Calculated properties

Au3Sn2Bi2 (C2/m), As substituting for Bi, 12.5% As; r²SCAN; DOS near EF (about ±0.4 eV) 0.378 states/eV per atom
Ta2VPd9 (P4/mmm, tetragonal), neutral N interstitial defect, 24-atom supercell; GGA-PBEsol (remark: not the ground state); DOS near EF (about ±0.4 eV) 0.683 states/eV per atom; spin polarization ratio near the Fermi energy 33.18 %; M_tot per cell 3.831 Bohr magnetons; maximum atom-resolved spin moment 1.291 Bohr magnetons
Sr3Pd7Ag2 (C2/m, monoclinic), Ag-site Au, site fraction 1/6; HSE; DOS near EF (about ±0.4 eV) 0.235 states/eV per atom
IrAg2Zn5 (C2/m, monoclinic), neutral Zn-on-Ag antisite defect, 32-atom supercell; r²SCAN; DOS near EF (about ±0.4 eV) 0.269 states/eV per atom
TaMnPt2 (I4/mmm, tetragonal); GGA-PBEsol; DOS near EF (about ±0.4 eV) 0.611 states/eV per atom; spin polarization ratio near the Fermi energy -19.13 %; maximum atom-resolved spin moment 2.838 Bohr magnetons
TiZnIn2 (P4/mmm), Au substituting for Zn, 1 in 8; r²SCAN+SOC; DOS near EF (about ±0.4 eV) 0.359 states/eV per atom
PtNi2Cu3Al6 (I4mm, tetragonal); r²SCAN; DOS near EF (about ±0.4 eV) 0.254 states/eV per atom; arithmetic mean of the Voigt and Reuss shear moduli 67.53 GPa; Hill-averaged Young's modulus 177.5 GPa; elastic constant C11 278.7 GPa; elastic constant C12 56.29 GPa; elastic constant C13 141.1 GPa
La2Co3RuGe4 (P-4m2, tetragonal), neutral vacant Co site (site 2 of 3), 30-atom supercell; GGA-PBEsol; DOS near EF (about ±0.4 eV) 0.693 states/eV per atom; spin polarization ratio near the Fermi energy 3.52 %; maximum atom-resolved spin moment 0.288 Bohr magnetons